Calculated properties

Compound; Case; Method; Length of the newly formed Si–F bond in the product [angstrom]; Length of the newly formed Ge–F bond in the product [angstrom]
F/Si(100)-(2×1) with F-Si-Si-F dimers; "etch step (*Ge)(*Si)(*SiF)SiF + F2(g) → (*Si)(*SiF)SiF2 + *GeF (F2 breaking the Si-Ge back bond; Ge in place of one of the site's Si neighbours), 1.18 nm² slab model"; r2SCAN+rVV10; 1.59; 1.83